Compound; Space group; Case; Method; Remark; Result
wurtzite AlN with Sc on 16.7% of the cation sites; -; (0001) film at +1% biaxial strain, one quasi-random Al40Sc8N48 cell, uniform polarization reversal through the layered hexagonal structure; DFT (PBEsol); not checked against measurements; "ferroelectric switching energy barrier 219.9 meV per formula unit; ΔE(reversed − initial), same dopant site occupancy 0.7 meV per formula unit"
α-cristobalite SiO2(101) with 4.9 single silanols per nm²; -; "C atom (in C10H11HfO; bonded to H, 2 C and Hf; one of 10 alike) of the adsorbed product of the step O-Hf(C5H5)2Cl* + H2O → O-Hf(C5H5)2(OH)* + HCl (earlier: HfCp2Cl2 binds at O-H and loses Cl as HCl), coverage 0.61 per nm²"; HSE06 ΔSCF on r2SCAN+rVV10 geometries; "not checked against measurements; the product may have lower forms"; core-level C 1s binding-energy shift (relative to C bonded to H, 2 C and Hf in gaseous HfCp2Cl2) -0.21 eV
β-Si3N4; P63/m; S on N's site, charge -2, spin 1/2, on the N site with 3 Si at a mean 1.74 Å, about C1 symmetry, nucleus: Si with 3 N at 1.80 to 1.87 Å, 1 S at 2.22 Å and 1 Si at 2.44 Å, 2.87 Å from the atom with the most spin; HSE06 hybrid DFT; "this charge is never the stable one; the isotropic part lacks core polarization"; "A_iso(²⁹Si) -72.3 MHz; b(²⁹Si) (A∥ = a + 2b) -10.0 MHz"
anatase TiO₂ supercell of 8 formula units with 2 Ti replaced by In and 2 H added interstitially; -; lowest in energy of the arrangements tried, relaxed to σ_ij = 0, P1 space group, ideal anatase frame with a ≤ b, one domain, fixed-strain response at 0 K; DFT (PBEsol); the same calculation in r2SCAN+rVV10 missed its lab check; "minimum eigenvalue of the total (electronic + ionic) dielectric tensor 21.5; intermediate principal static dielectric constant 32.3; largest eigenvalue of the static dielectric tensor 70.8"
dissociation of gaseous WF₄Cl⁺ into WF₄ and Cl⁺; -; -; ωB97M-V//ωB97X-D3(BJ); not checked against measurements; 0 K dissociation energy 7.16 eV
Ir; Fm-3m; B step (close-packed, with a triangular microfacet) on the (111) surface, unreconstructed, one layer high, from the vicinal (775) surface with terraces 14.9 Å wide, for the Ir atom with 7 neighbours within 3.25 Å; DFT (PBEsol); -; "outward relaxation perpendicular to the vicinal surface relative to the bulk-terminated position -0.12 Å; average change from bulk in the lengths of bonds to neighboring atoms -2.3 %; centre of the occupied d band (ε_d − E_F) -2.91 eV"
interstitial H near the interface of Si₃N₄ with Al₀.₂₅Ga₀.₇₅N of either polarity; -; 1.2 Å into the Al0.25Ga0.75N from interface 1, the metal face, (0001), of Al0.25Ga0.75N against Si3N4, bonded to 1 N at charge +1, bonded to 2 Al + 1 Ga at charge -1; HSE06 hybrid DFT; one site in one model; "net spin moment, q = +1 0.00 μB; nearest-neighbor distance of the H atom, to N, charge state +1 1.01 Å; intrinsic atomic orbital charge, H atom, q = +1 0.26 e"
amorphous multicomponent oxide with In, Ga and Zn cations in a mole ratio of 2:1:1; -; "In atom (bonded to 6 O; to 5 O without the defect; 3.68 Å from the defect) at interstitial H (charge -1; as H on metal; nearest metals Ga at 1.6 Å, Zn at 2.4 Å, In at 2.7 Å, In at 3.3 Å and In at 3.3 Å)"; r2SCAN meta-GGA; "such values missed their lab check, which had only other elements; a learned potential made the glass; usually not the lowest form at this charge"; "¹¹⁵In quadrupolar coupling constant C_Q -252 MHz; η (EFG) 0.55"
HF + Ga(OH)₂(PH₂)(H₂O) → PH₃ + GaF(OH)₂(H₂O) (in water); -; purely implicit solvation in pure water, undissociated molecules at 1 M; DLPNO-CCSD(T)/CBS//B3LYP-D4 plus ωB97M-V/SMD solvation; "checked against only a few measurements; the continuum hydrates HF too weakly"; reaction free energy at 25 °C -55.8 kJ/mol
Mo(NH)Br₄* + H* → Mo(NH)Br₃* + HBr* on the Mo/N-terminated β-Mo₂N(001) surface; -; -; optB88-vdW//rev-vdW-DF2; "this method puts whole depositions too far uphill; the program warned about an electronic state"; Δ_rE for separately adsorbed species 1.27 eV
wurtzite AlN with Y on 8.33% of the cation sites; -; (0001) film at -1% biaxial strain, one quasi-random Al44Y4N48 cell, single domain; r2SCAN+rVV10; not checked against measurements; "elastic tensor component C11 372 GPa; elastic tensor component C12 154 GPa; elastic tensor component C13 119 GPa; elastic tensor component C33 351 GPa; elastic tensor component C44 104 GPa"
C dangling bond (backed by three Si, a C adatom over a second-layer C) near the interface of nitrided SiO2 on the polar faces of 4H-SiC; -; 0.4 Å into the amorphous SiO2 from interface 1, the Si face, (0001), of 4H-SiC against nitrided SiO2; TASK; "one site in one model; shallow levels aren't counted"; "stable charge state in the p-type limit (E_F at the top of the 4H-SiC valence band) 1 e; stable defect charge in the n-type limit (E_F = E_CBM) of 4H-SiC -1 e"
Si₄O₅N₂ layer on Si(001); -; Si dangling bond (backed by three Si, a model of the Pb1 centre) with P in place of the Si near the interface, located in Si, interface 2 at a distance of 1.1 Å; HSE06 hybrid DFT; one site in one model; "net spin moment, q = +1 1 μB; nearest-neighbor distance of the P atom, to Si, charge state +1 2.246 Å; intrinsic atomic orbital charge, P atom, q = +1 -0.13 e; maximum on-site spin moment from Hirshfeld partitioning, on P, charge state +1 0.63 μB"
low-density non-crystalline InGaZnO₄ (mass density 4.75 g/cm³); -; "H atom (of a hydroxyl; nearest O at 0.977 and 1.93 Å; its O has Zn at 2.00 Å (which has 4 O), Ga at 2.17 Å (5 O), In at 2.17 Å (5 O)) at interstitial H (charge -1; as a hydroxyl; nearest metals Zn at 2.3 Å, In at 2.6 Å, In at 2.7 Å, In at 2.8 Å and Ga at 2.9 Å)"; LAK on r2SCAN geometries; "such values missed their lab check, which had only other elements; a learned potential made the glass; metals trap two of the electrons, and in HSE06 such forms are almost never as stable as charge +1; includes a lasting rearrangement of the glass"; "²H quadrupole coupling C_Q (eQV_zz/h) 0.253 MHz; η (EFG) 0.04"
the reaction Al(CH3)3* → Al(CH3)2* + CH3* on Al-terminated θ-CuAl2(001) precovered with 2.2 dmap per nm²; -; 1.83 nm² cell, dmap: 1-dimethylamino-2-propoxide; RPBE//rev-vdW-DF2; "the surface itself rearranges; the layer rearranges into a higher form than its reference, and a lower one may exist; getting through the layer probably has a higher barrier"; "forward barrier E_a,fwd, referenced to the adsorbed reactant 1.26 eV; energy of the activated complex relative to the reactant in the gas phase 1.05 eV"
a-Ta₂O₅ slab with 4.7 surface OH per nm²; -; "bis(ethylcyclopentadienyl)ruthenium adsorbed on a full inhibitor layer of ethanol (bound by EtOH + OH* → C2H5O* + H2O; 4.7 per nm²), 1.27 nm² supercell"; optB88-vdW//r2SCAN+rVV10; "not checked against measurements; one patch of a glass that a learned potential made; the slab has a lower form"; ΔE_ads for the molecularly adsorbed state (negative = stable) -0.85 eV
β-Ga₂O₃; C2/m; defect pair of an Al dopant on a Ga site and an O interstitial, charge -1, spin 1/2, on the Ga site with 6 O at a mean 2.00 Å, about C1 symmetry, nucleus: Ga with 6 O at 1.93 to 2.15 Å, 2.54 Å from the atom with the most spin; r2SCAN on HSE06 geometries; "this charge is never the stable one; the isotropic part lacks core polarization; in a test radical the isotropic part was over 25% off the all-electron value"; "Fermi contact term for ⁶⁹Ga -28.7 MHz; Ga-69 dipolar hyperfine constant A_dip (A∥ = A_iso + 2A_dip) -0.81 MHz"
shorted capacitor of polar (Pca21) Hf0.5Zr0.5O2 (001) on W(110) and under Mo(110); -; 8 cation planes thick, ordered alloy, bcc W and bcc Mo strained to fit the film, abrupt single-domain model, polarization counted from cubic fluorite, polarized toward the top interface; r2SCAN+rVV10; not checked against measurements; out-of-plane polarization at the film center normalized to the bulk value 99 %
dissociative electron attachment to gas-phase Ga(OH)₂ forming OH⁻ and Ga(OH); -; -; PBE0-D3(BJ)//ωB97X-D3(BJ); not checked against measurements; thermochemical reaction threshold ΔE(0 K) 0.56 eV
gas-phase dissociative electron attachment e⁻ + SnMe2I2 → SnMe2I⁻ + I; -; -; B2GP-PLYP-D3(BJ)//ωB97X-D3(BJ); not checked against measurements; thermochemical reaction threshold ΔE(0 K) 0.41 eV
substitutional N on the O site in amorphous Ga-Zn-O (Ga:Zn = 1:2); -; on a fourfold-coordinated O site with Zn neighbors at 1.95, 1.97, 2.00 and 2.02 Å in the defect-free host; DD-PBE0; "a learned potential made the glass; not checked against measurements, and a related check on crystals missed; one site in one model"; "energy of the oxygen vacancy filling reaction with half a molecule of N₂ (defect charge 0 unfilled and -1 filled, Fermi level at the conduction band minimum, negative if favoured) -0.60 eV; energy of the oxygen vacancy filling reaction with half a molecule of N₂ (defect charge +2 unfilled and -1 filled, Fermi level at the conduction band minimum, negative if favoured) -2.05 eV"
bare W(110); -; "Mo(C6H6)2 adsorbed on a full inhibitor layer of bis(dimethylamino)dimethylsilane (bound by SiMe2(NMe2)2 → SiC4H12N* + C2H6N*; 1.3 per nm²), 1.48 nm² cell"; r2SCAN+rVV10; -; "closest-contact distance r_min from adsorbate H to inhibitor H 2.14 Å; height of the precursor's Mo relative to the undisturbed layer's topmost non-H atom 2.9 Å; net Bader charge of the adsorbed molecule 0.04 e"
Sr-substituted polar orthorhombic ZrO₂ with Sr on 3.12% of cation sites and 1.56% of the O sites vacant to compensate it; -; 0% biaxially strained (001) film, disorder represented by a single Zr₃₁SrO₆₃ SQS, concerted polarization flip via Pbcm as the oxygens pass between cations from one side of their plane to the other; r2SCAN meta-GGA; not checked against measurements; "ferroelectric switching energy barrier 142.5 meV per formula unit; ΔE(reversed − initial), same dopant site occupancy -0.1 meV per formula unit; spontaneous polarization P_s (half the switched charge along c) 65.9 μC cm⁻²"
W2N; I41/amd; randomly placed N vacancies, 6.2 per 100 lattice sites, or 19% of the N sites, atoms at rest, averaged over directions; r2SCAN + Kubo-Greenwood on PBEsol geometries; not checked against measurements; "ρ_0 69.2 μΩ cm; residual resistivity per unit defect concentration 11 μΩ cm per % of sites"